Computed values

We ran harmonic transition-state theory on r2SCAN+rVV10//rev-vdW-DF2 on the reaction TiBr4* + SiCl3* → TiBr3* + SiBrCl3* on Si-terminated C49-TiSi2(021) (axes a < c < b) (remark: the same calculation in rev-vdW-DF2 missed its lab check on barriers; the surface itself rearranges; the path may rise further; only an estimate, as no saddle converged; further bonds break past the saddle) and found that its base-10 logarithm of the per-site reverse rate constant in s⁻¹ at 300 °C and unit coverages is 11.1.
We ran r2SCAN+rVV10 on a shorted capacitor of polar (Pca21) Hf0.5Zr0.5O2 (001) between O-ended RuO2(100) electrodes (8 cation planes thick, ordered alloy, rutile RuO2 strained to fit the film, abrupt single-domain model, polarization counted from cubic fluorite, polarized from bottom to top, with one O vacancy in the outermost layer at the top interface, one per 79 Å², neutral cell, planes counted from the interface that the polarization points away from) (remark: not checked against measurements; the film became distorted at an interface) and found that its average cation Bader charge in cation layer 7 is 2.66 e and its average cation Bader charge in cation layer 8 is 2.61 e.
When O vacancy near the amorphous Al₂O₃/amorphous In₃GaZn₂O₈ interface (2.3 Å deep in a-In₃GaZn₂O₈ from interface 1, bonded to 2 Ga and 1 Zn, for EF at the valence band edge of a-In₃GaZn₂O₈ and O₂ molecules as the reservoir) is calculated with HISS (remark: one site in one model; includes a wider rearrangement of the stack; not converged with the cell's size; a lower structure may be missing; not checked against measurements), the formation energy (q = +2) is -2.56 eV.
When the reaction O-[C3H9Si]* + HfCl4 → O-HfCl3* + [C3H9Si]Cl at a full inhibitor layer of (dimethylamino)trimethylsilane (bound by SiMe3(NMe2) + H* → SiC3H9* + C2H7N; 2.7 per nm²) on a-WO₃ surface (4.1 OH nm⁻²) representing the native oxide of tungsten (1.46 nm² supercell) is calculated with r2SCAN+rVV10 (remark: not checked against measurements; one patch of a glass that a learned potential made), the energy of the adsorbed products relative to the separated reactants is 0.72 eV and the overall reaction energy, separated reactants to separated products is 0.10 eV.
We ran transition-state theory on optB88-vdW//r2SCAN+rVV10 on the reaction HfCl4 → HfCl3* + Cl* at a full inhibitor layer of aniline (bound by aniline → C6H6N* + H*; 2.7 per nm²), less one molecule per cell, on clean NiSi(010) (Pnma setting, b the shortest axis) (1.13 nm² supercell, gas pressure 10 Pa) (remark: not checked against measurements; other bonds change too; the slab has a lower form; with estimated vibrations) and found that its Arrhenius activation energy Ea with the adsorbed state as initial state, T = 250 °C is 0.34 eV, its log k (base 10, k in s⁻¹) for the surface reaction from the adsorbed state at 250 °C is 9.8, its lg(k_rev/s⁻¹), T = 250 °C is 12.5 and its log10 of the site-normalised forward rate (s⁻¹) at 250 °C, reverse step neglected is 4.1.
When C on O's site next to Si on Hf's site in monoclinic HfO2 in P21/c (charge -2, on the O site with 4 Hf at 2.14 to 2.25 Å, atom: Hf with 6 O at 2.05 to 2.27 Å and 1 C at 2.27 Å, 2.3 Å from the defect) is calculated with r2SCAN meta-GGA, the ground-state q_Bader(Hf) is 2.53 e and the Bader charge difference Δq of Hf (defective minus pristine crystal) is -0.12 e.
We ran HSE06 (relaxed in HSE06) on V_O filled by one H in amorphous InGaZnO₄ (cooling rate = 3 K/ps) (avg. over sites) (remark: a learned potential made the glass; not checked against measurements; the RPA puts such levels lower in energy; leaves out sites that trap nothing, so probably too deep for the whole film; some of its traps are shallow in r2SCAN, and may ionise in a larger cell) and found that its (+/-) transition level below the conduction band is -0.70 eV and its position of the +1/-1 charge-state transition below the conduction band bottom, once each charge state has taken any downhill hop is -0.82 eV.
When a random O atom in a-InGaZnO (In:Ga:Zn = 2:2:1) (non-defective) is calculated with r2SCAN with half a core hole (remark: such values missed their lab check; a learned potential made the glass), the ⟨E_onset⟩ of O K-edge XAS over the 4 sites bound to 1 In and 2 Ga (σ = 0.25 Mb, 1 eV smearing, energy scale set by the measured ZnO peak) is 532.42 eV, the ⟨E_onset⟩ of the O K edge (mean of 6 sites coordinated to 1 In + 1 Ga + 1 Zn, σ_abs = 0.25 Mb, broadening 1 eV, aligned to exp. ZnO peak) is 531.68 eV, the center of gravity of the O K-edge absorption from 528 to 548 eV (mean of 32 sites, 1 eV broadening, energy scale calibrated to the measured ZnO peak) is 538.70 eV, the O K-edge absorption centroid (528–548 eV, 1 eV broadening, calibrated to the measured ZnO peak, minimum over 32 sites) is 538.13 eV, the highest O K-edge XAS centroid among 32 sites (528–548 eV window, 1 eV broadening, aligned to the experimental peak of ZnO) is 539.20 eV and the 1σ scatter in the centre of gravity of the oxygen K-edge absorption among 32 sites is 0.30 eV.
When the reaction CH3O3S* + H2O → MeSO3H + OH* at a full inhibitor layer of methanesulfonic acid (bound by MeSO3H + OH* → CH3SO3* + H2O; 3.4 per nm²) on amorphous SiO2 with 4.1 OH per nm² (1.45 nm² cell, gas at 10 Pa) is calculated with transition-state theory on rev-vdW-DF2//r2SCAN+rVV10 (remark: r2SCAN+rVV10 missed its lab check on layers' densities and losses; one patch of a glass that a learned potential made; the slab has a lower form), the Arrhenius activation energy Ea with the adsorbed state as initial state, T = 250 °C is 0.88 eV, the log k (base 10, k in s⁻¹) for the surface reaction from the adsorbed state at 250 °C is 2.1, the lg(k_rev/s⁻¹), T = 250 °C is 6.8 and the log10 of the reaction probability per impingement at T = 250 °C is -9.1.
We ran r2SCAN + SOC + Boltzmann transport with a constant mean free path on YNiIn₂ in #63 (DFT-r2SCAN optimised structure, a0 < c0 < b0) (remark: the same calculation in r2SCAN missed its lab check) and found that its apparent carrier concentration from the magnitude of the mean Hall coefficient at 295 K is 1.72 ×10²² cm⁻³ and its Hall-effect mobility at 295 K per nm of carrier mean free path is 1.86 cm² V⁻¹ s⁻¹.
We ran RPBE on r2SCAN+rVV10 geometries on lone tin atom on a free-standing one-layer 1H-MoS₂ membrane with a small pore of two neighbouring missing S columns (remark: the same calculation in r2SCAN+rVV10 missed its lab check) and found that its transition-state energy for penetration relative to the free atom is 0.25 eV and its transition-state energy for passing through the sheet, relative to an adatom on the pristine sheet is 0.88 eV.
When Hf₃Au₂Al in #227 (r2SCAN lattice parameters and atomic positions) is calculated with LAK + Boltzmann transport with a constant relaxation time (remark: the same calculation in r2SCAN missed its lab check on Hall coefficients for a constant mean free path), the normal Hall coefficient at 295 K (low field, negative for n-type conduction) is 1.43 ×10⁻¹⁰ m³/C.
We ran ωB97M-V//ωB97X-D3(BJ) on the gas-phase dissociation AgCl(CNMe) → Ag(CNMe) + Cl (CNMe: methyl isocyanide) (remark: not checked against measurements) and found that its dissociation energy at 0 K is 4.62 eV.
When the fragmentation of gaseous BCl₂(OH) into BCl₂ and OH⁻ upon electron capture is calculated with ωB97M-V//ωB97X-D3(BJ) (remark: not checked against measurements), the reaction threshold energy from thermochemistry at 0 K is 4.66 eV.
When free-standing defect-free H-phase MoS₂ monolayer with one Pd adatom, at 4% biaxial tensile strain is calculated with rev-vdW-DF2 on r2SCAN+rVV10 geometries (remark: the same calculation in r2SCAN+rVV10 missed its lab check), the E_ads at the most favorable site, referenced to the isolated atom, positive for binding is 2.57 eV and the transition-state energy for penetration relative to the free atom is 0.63 eV.
We ran rev-vdW-DF2 on adsorbed NH₂ on bare Rh(111) (molecular adsorption, coverage 1.01 nm⁻²) and found that its shortest N_ads–Rh_surf bond distance is 2.06 angstrom.
We ran HSE06 hybrid DFT on O-vacancy defect in a-In-Ga-Zn-O of metal composition In:Ga:Zn = 5:1:3 (atomic) (168-atom model no. 3) (remark: a learned potential made the glass; not checked against measurements; the RPA puts such levels lower in energy) and found that its defect level +2/0 below EC (positive = below the CBM), with each charge state at its minimum-energy site is -0.64 eV.
We ran scalar-relativistic r2SCAN on a free pair of neutral carbon and copper atoms (unrestricted formalism, lowest electronic state obtained) and found that its net number of unpaired electrons at 1.5 Å is 3.
We ran PBEsol ΔSCF on r2SCAN+rVV10 geometries on a surface Al atom (bonded to 5 O, and to O of the adsorbate; 2.0 Å below the adsorbate-free surface's top heavy atom) beside intact adsorbed BuOH on amorphous Al2O3 with 7.2 OH per nm² (coverage 0.90 per nm²) (remark: one small patch, and a learned potential made the glass; the surface is metastable, as it has a lower form; its calibration, in a metal, may not carry over) and found that its Al 2p3/2 XPS binding energy referred to the vacuum level of the surface before adsorption and calibrated to a single measured peak is 79.66 eV.
When the gas-phase dissociative ionization e⁻ + ReCl3 → ReCl2⁺ + Cl + 2 e⁻ is calculated with CCSD(T)//ωB97X-D3(BJ) (remark: not checked against measurements), the reaction threshold energy from thermochemistry at 0 K is 12.13 eV.
When the gas-phase reaction MoOCl3 + NH3 → MoOCl2(NH2) + HCl is calculated with ωB97M(2)//PBE0-D3(BJ) (remark: not checked against measurements), the 298 K reaction enthalpy is 37.8 kJ mol⁻¹.
We ran r2SCAN meta-GGA on an O atom (bonded to 1 In, 2 Ga and 1 Zn; to 2 Ga and 1 Zn without the defect; 3.89 Å from the defect) at an O vacancy (charge +2; the missing O was bonded to 3 Ga; nearest metals Ga at 2.3 Å, Ga at 2.6 Å, Ga at 2.8 Å, Ga at 2.8 Å and Zn at 2.9 Å) in amorphous In-Ga-Zn oxide (In:Ga:Zn = 1:3:2) (remark: such values missed their lab check; a learned potential made the glass) and found that its C_Q(¹⁷O) is 4.09 MHz and its asymmetry parameter of the nuclear quadrupole interaction is 0.22.
We ran r2SCAN meta-GGA on F interstitial migration in bixbyite In₂O₃ in #206 (path: the lowest for long-range travel, charge -1) (remark: not checked against measurements) and found that its activation barrier for hopping is 1.77 eV, its activation volume for migration (positive when the barrier increases with pressure) is 1.4 Å3, its minimum ∂Em/∂ε_biax over orientations, (001) plane, tensile strain positive is -58 meV/%, its biaxial strain sensitivity of the activation energy for migration, (001) plane, tension positive, signed maximum over orientations is 53 meV/%, its lower limit over orientations of the slope of hopping barrier versus tensile strain, uniaxial loading along [110] is -57 meV/% and its maximum strain derivative of the migration barrier over orientations, uniaxial stress along [110] (tensile strain positive) is 30 meV/%.
When the removal of one fluorine atom from an isolated CH₂FCF₃ molecule to leave CH₂FCF₂ (parent molecule: 1,1,1,2-tetrafluoroethane) is calculated with CCSD(T)//ωB97X-D3(BJ) (remark: not checked against measurements), the dissociation energy at 0 K is 5.39 eV.
We ran r2SCAN+rVV10 on a Ru atom (in C5H5Ru; bonded to 5 C, and to 2 N of the surface) of the adsorbed product of the step N-H* + RuCp2 → N-Ru(C5H5)* + CpH on β-Si₃N₄(0001) (6.0 NH₂/nm², 6.0 NH/nm²) (adsorbed at a surface density of 0.67 × 10¹⁴ per cm²) (remark: the product may have lower forms) and found that its shortest Ru-C bond distance is 2.09 angstrom, its distance from Ru to its farthest bonded C neighbor is 2.22 angstrom, its shortest Ru–N bond length to the surface is 1.94 angstrom, its maximum bond length r_max(Ru–N_surf) is 2.50 angstrom and its Δz above the uppermost heavy atom of the adsorbate-free surface is 1.3 angstrom.
When water-induced Ge–Si bond scission in aqueous Ge(SiH₃)₂(OH)-SiH₃ (a molecular model of SiGe) (pure water, 3 explicit water molecules added, direct adduct-free alternative to the lowest pathway identified) is calculated with PBE0-D3(BJ)/SMD//B3LYP-D4 (remark: this method missed its lab check; ωB97M-V's barriers for Ge and SiGe are far above those from measured etch rates), the Gibbs energy of activation at 25 °C taken as the largest increase from the reactants or any preceding minimum is 160.7 kJ mol⁻¹.
When a free pair of neutral aluminum and osmium atoms (lowest electronic state found, head-on collision, vs. center-of-mass energy) is calculated with scalar-relativistic ωB97M-V (remark: not checked against measurements), the minimum approach distance at an energy of 300 eV is 0.789 angstrom, the minimum approach distance at an energy of 1000 eV is 0.557 angstrom and the minimum approach distance at an energy of 3000 eV is 0.3882 angstrom.
When a nearest-neighbor Mg_Al–V_N pair in AlN (charge +2, atom: Mg with 3 N at 1.95 to 1.98 Å, part of the defect) is calculated with PBEsol ΔSCF on r2SCAN geometries (remark: such values missed their lab check, which had only other elements; the frozen core may make Mg's shifts 10 to 20% too large), the Mg 2p core-level binding energy shift relative to substitutional Mg on the Al site in charge state -1 is 2.21 eV.
We ran HISS on V_O containing one H in amorphous In_10Ga_1Zn_1O_x (avg. over sites) (remark: a learned potential made the glass; not checked against measurements; in r2SCAN it would probably ionise first at some sites) and found that its lowest Eb, metal-bound H → OH, single hop, charge +1 is 1.33 eV and its lowest barrier for a single H hop between metal atoms, charge state +1 is 1.73 eV.
When gaseous MoCl5(NH2) (name: amidopentachloromolybdenum) is calculated with PBE0-D3(BJ)//ωB97X-D3(BJ) (remark: not checked against measurements), the ionization energy without geometry relaxation is 10.16 eV, the IE_ad (rearranged cation structure) is 8.70 eV, the electron affinity at the fixed neutral geometry is 3.93 eV, the adiabatic electron affinity EA_ad is 4.34 eV and the VDE of the anion is 4.48 eV.
When the gas-phase reaction InCl2(OH) → InCl2 + OH is calculated with PBE0-D3(BJ) (remark: not checked against measurements), the enthalpy of bond dissociation at 298 K is 326.4 kJ mol⁻¹ and the ΔS(298 K, 1 bar) for the reaction is 146 J/(mol K).
We ran r2SCAN+rVV10 on a superlattice of alternating rutile TiO₂ and SiO₂ layers in the (001) orientation (periodic 2/2 stack of cation planes, vanishing stress tensor, sp. gr. P4̄21m) (remark: not checked against measurements) and found that its VBM O fraction is 0.99, its normalized projection of the CBM onto Ti atoms is 0.89 and its normalized projection of the CBM onto O atoms is 0.07.